DFT results

## electron-induced heterolytic cleavage MoH2Cl3 → MoH2Cl2⁺ + Cl⁻ with isomerization of the cation in the gas phase
PBE0-D3(BJ)//ωB97X-D3(BJ) results
remark: not checked against measurements; a ground state's spin is unsure
thermochemical threshold Eth(0 K): 8.45 eV

## gas-phase dissociative ionization e⁻ + ZnCl(dmp) → Zn(dmp) + Cl⁺ + 2 e⁻, dmp: 3-dimethylaminopropyl
ωB97M-V//ωB97X-D3(BJ) results
remark: not checked against measurements
thermochemical threshold Eth(0 K): 17.94 eV

## gas-phase dissociative electron attachment e⁻ + BCl2(OSiMe3) → BCl(OSiMe3) + Cl⁻
B2GP-PLYP-D3(BJ)//ωB97X-D3(BJ) results
remark: not checked against measurements
thermochemical threshold Eth(0 K): 1.57 eV

## gas-phase dissociative ionization e⁻ + InMe2(GeH3) → InMe2 + GeH3⁺ + 2 e⁻
CCSD(T)//ωB97X-D3(BJ) results
remark: not checked against measurements
thermochemical threshold Eth(0 K): 10.62 eV

## the gas-phase ion-pair formation e⁻ + ZnMe(SH) → Zn(SH)⁻ + CH3⁺ + e⁻
r2SCAN-D4//ωB97X-D3(BJ) results
remark: not checked against measurements
thermochemical threshold Eth(0 K): 11.43 eV

## gas-phase dissociative ionization e⁻ + MoOCl(OEt) → MoCl(OEt)⁺ + O + 2 e⁻
PBE0-D3(BJ)//ωB97X-D3(BJ) results
remark: not checked against measurements
thermochemical threshold Eth(0 K): 13.81 eV

## ionizing electron–C2HCl3 collision in the gas phase that yields the CCl2 cation, a neutral CHCl fragment and 2 free electrons, parent molecule: trichloroethylene
r2SCAN-D4//ωB97X-D3(BJ) results
remark: a ground state's spin is unsure
thermochemical threshold Eth(0 K): 14.59 eV

## Zn(GeH3) + Cl⁺ + 2e⁻ channel in the electron ionization of gas-phase Zn(GeH3)Cl
PBE0-D3(BJ)//ωB97X-D3(BJ) results
remark: not checked against measurements
thermochemical threshold Eth(0 K): 17.44 eV